DFT results

When tetragonal Cr5Ge3 (I4/mcm) is calculated with r2SCAN, the average Cr vibrational frequency ω_av is 167 1/cm and the average Ge vibrational frequency ω_av is 164 1/cm.
We ran r2SCAN on La3BiO3 (C2/m) and found that its average La vibrational frequency ω_av is 122 1/cm, its average Bi vibrational frequency ω_av is 73 1/cm and its average O vibrational frequency ω_av is 313 1/cm.
We ran r2SCAN on trigonal CaTaSbO6 (P-31c) and found that its average Ca vibrational frequency ω_av is 193 1/cm, its average Ta vibrational frequency ω_av is 167 1/cm, its average Sb vibrational frequency ω_av is 236 1/cm and its average O vibrational frequency ω_av is 461 1/cm.
We ran r2SCAN+U on orthorhombic CrVO4 (Cmcm) and found that its average Cr vibrational frequency ω_av is 299 1/cm, its average V vibrational frequency ω_av is 416 1/cm and its average O vibrational frequency ω_av is 468 1/cm.
We ran r2SCAN on M-NdTaO4 and found that its average Nd vibrational frequency ω_av is 147 1/cm, its average Ta vibrational frequency ω_av is 183 1/cm and its average O vibrational frequency ω_av is 447 1/cm.
When orthorhombic Ba3TaAs3O (Pnma) is calculated with r2SCAN+rVV10, the average Ba vibrational frequency ω_av is 88 1/cm, the average Ta vibrational frequency ω_av is 156 1/cm, the average As vibrational frequency ω_av is 141 1/cm and the average O vibrational frequency ω_av is 414 1/cm.
We ran r2SCAN on orthorhombic HgBeSe2 (Pna2_1) and found that its average Hg vibrational frequency ω_av is 62 1/cm, its average Be vibrational frequency ω_av is 439 1/cm and its average Se vibrational frequency ω_av is 156 1/cm.
When NiRuSe4 (P21/c) is calculated with r2SCAN, the mean vibrational frequency is 182 1/cm, the Debye temp. (from avg. phonon frequency) is 350 K, the largest phonon band gap is 0 1/cm, the phonon zero-point energy E_ZP is 33.9 meV/atom and the heat capacity per unit mass at constant volume and 298 K is 0.294 kJ/(kg K).
We ran r2SCAN on CeHf7O16 (P1) and found that its average Ce vibrational frequency ω_av is 179 1/cm, its average Hf vibrational frequency ω_av is 160 1/cm and its average O vibrational frequency ω_av is 452 1/cm.
When triclinic NiV3O8 (P1) is calculated with r2SCAN+U, the average Ni vibrational frequency ω_av is 229 1/cm, the average V vibrational frequency ω_av is 336 1/cm and the average O vibrational frequency ω_av is 446 1/cm.
We ran r2SCAN on SrCF (C2/m) and found that its average Sr vibrational frequency ω_av is 135 1/cm, its average C vibrational frequency ω_av is 532 1/cm and its average F vibrational frequency ω_av is 237 1/cm.
When orthorhombic Be2PN3 (Cmc2_1) is calculated with r2SCAN, the average Be vibrational frequency ω_av is 633 1/cm, the average P vibrational frequency ω_av is 590 1/cm and the average N vibrational frequency ω_av is 690 1/cm.
We ran r2SCAN+U on monoclinic Ba2CoTiO6 (C2/m) and found that its average Ba vibrational frequency ω_av is 101 1/cm, its average Co vibrational frequency ω_av is 273 1/cm, its average Ti vibrational frequency ω_av is 317 1/cm and its average O vibrational frequency ω_av is 385 1/cm.
When tetragonal Li3AuO3 (P4_2/mnm) is calculated with r2SCAN, the average Li vibrational frequency ω_av is 422 1/cm, the average Au vibrational frequency ω_av is 144 1/cm and the average O vibrational frequency ω_av is 436 1/cm.
When tetragonal Na6CdO4 (P4_2/nmc) is calculated with r2SCAN, the average Na vibrational frequency ω_av is 214 1/cm, the average Cd vibrational frequency ω_av is 121 1/cm and the average O vibrational frequency ω_av is 328 1/cm.
We ran r2SCAN on monoclinic CaNbF7 (P2_1/m) and found that its average Ca vibrational frequency ω_av is 173 1/cm, its average Nb vibrational frequency ω_av is 294 1/cm and its average F vibrational frequency ω_av is 321 1/cm.
We ran r2SCAN+rVV10 on rhombohedral In3TeSe3 (R-3) and found that its average In vibrational frequency ω_av is 105 1/cm, its average Te vibrational frequency ω_av is 89 1/cm and its average Se vibrational frequency ω_av is 136 1/cm.
When triclinic CrP4O12 (P-1) is calculated with r2SCAN+U, the average Cr vibrational frequency ω_av is 331 1/cm, the average P vibrational frequency ω_av is 616 1/cm and the average O vibrational frequency ω_av is 530 1/cm.
We ran r2SCAN+rVV10 on rhombohedral In7S10 (R32) and found that its average In vibrational frequency ω_av is 122 1/cm and its average S vibrational frequency ω_av is 240 1/cm.